cubic LiNbRhGa (space group F-43m) | PET-OMat-S (machine-learned potential) | Voigt–Reuss–Hill shear modulus 73.46 GPa | Young's modulus (Voigt–Reuss–Hill average) 188.8 GPa | single-crystal elastic constant C11 201.5 GPa | single-crystal elastic constant C12 118.7 GPa | single-crystal elastic constant C44 107.8 GPa | ν_H 0.285
rhombohedral CdSnCl6 (space group R-3) | SevenNet-l3i5 (machine-learned potential) | Voigt–Reuss–Hill shear modulus 11.99 GPa | Young's modulus (Voigt–Reuss–Hill average) 30.63 GPa | single-crystal elastic constant C11 36.59 GPa | single-crystal elastic constant C12 12.29 GPa | single-crystal elastic constant C13 16.64 GPa | single-crystal elastic constant C33 44.65 GPa
rhombohedral Sr3CaRh6Zn2 (space group R3m) | PET-OMat-S (machine-learned potential) | Voigt–Reuss–Hill shear modulus 34.87 GPa | Young's modulus (Voigt–Reuss–Hill average) 92.57 GPa | highest zone-center phonon frequency of the computed cell 211.7 1/cm | ΔE_mix vs. R-3m Sr2Rh3Zn and R-3m Ca2Rh3Zn 4.123 meV per atom | ν_H 0.327 | aggregate compressional wave velocity V_P 4.247 km/s
Sc2SnSiO7 (space group Cm) | MACE-MPA-0 (machine-learned potential) | Voigt–Reuss–Hill shear modulus 45.60 GPa | Young's modulus (Voigt–Reuss–Hill average) 121.1 GPa | ν_H 0.328 | aggregate compressional wave velocity V_P 6.709 km/s | transverse sound velocity v_t of the polycrystalline aggregate 3.394 km/s | Debye temperature (elastic) 478.1 K
tetragonal Mn2GeSe4 (space group I-42m) | DFT-PBEsol | Voigt–Reuss–Hill shear modulus 13.85 GPa | Young's modulus (Voigt–Reuss–Hill average) 35.73 GPa | highest spin magnetic moment among all atomic sites 3.877 μB | ν_H 0.290 | aggregate compressional wave velocity V_P 3.074 km/s
tetragonal Mg4PtCu (space group I422) | PET-OMat-S (machine-learned potential) | Voigt–Reuss–Hill shear modulus 27.20 GPa | Young's modulus (Voigt–Reuss–Hill average) 71.63 GPa | single-crystal elastic constant C11 90.41 GPa | single-crystal elastic constant C12 70.63 GPa | single-crystal elastic constant C13 35.97 GPa | single-crystal elastic constant C33 120.5 GPa
Al3As2Sb (space group Imm2) | N12 | Voigt–Reuss–Hill shear modulus 38.41 GPa | Young's modulus (Voigt–Reuss–Hill average) 96.79 GPa | ν_H 0.260 | empirical Vickers hardness estimate 5.800 GPa | aggregate compressional wave velocity V_P 5.423 km/s
tetragonal BaZr2As2 (space group I4/mmm) | PET-MAD-S 1.6 (machine-learned potential) | Voigt–Reuss–Hill shear modulus 22.93 GPa | Young's modulus (Voigt–Reuss–Hill average) 60.28 GPa | single-crystal elastic constant C11 97.55 GPa | single-crystal elastic constant C12 33.48 GPa | single-crystal elastic constant C13 37.49 GPa | single-crystal elastic constant C33 77.83 GPa
trigonal ScInPbBr6 (space group P312) | PET-OMat-S (machine-learned potential) | Voigt–Reuss–Hill shear modulus 4.58 GPa | Young's modulus (Voigt–Reuss–Hill average) 12.29 GPa | single-crystal elastic constant C11 26.23 GPa | single-crystal elastic constant C12 16.76 GPa | single-crystal elastic constant C13 8.74 GPa | single-crystal elastic constant C33 12.09 GPa
Sc3CuNi2 (space group P4/mmm) | MACE-MPA-0 (machine-learned potential) | Voigt–Reuss–Hill shear modulus 45.01 GPa | Young's modulus (Voigt–Reuss–Hill average) 117.3 GPa | single-crystal elastic constant C11 162.5 GPa | single-crystal elastic constant C12 66.49 GPa | single-crystal elastic constant C13 66.25 GPa | single-crystal elastic constant C33 172.2 GPa
MgHfIrAl (space group F-43m) | PET-MAD-S 1.6 (machine-learned potential) | Voigt–Reuss–Hill shear modulus 59.49 GPa | Young's modulus (Voigt–Reuss–Hill average) 156.3 GPa | single-crystal elastic constant C11 178.9 GPa | single-crystal elastic constant C12 120.0 GPa | single-crystal elastic constant C44 94.88 GPa | ν_H 0.314
tetragonal TiSiO4 (titanium orthosilicate) (space group I-4) | rigid-ion Morse (force field) | Voigt–Reuss–Hill shear modulus 34.39 GPa | Young's modulus (Voigt–Reuss–Hill average) 93.33 GPa | single-crystal elastic constant C11 132.7 GPa | single-crystal elastic constant C12 96.50 GPa | single-crystal elastic constant C44 52.79 GPa | ν_H 0.357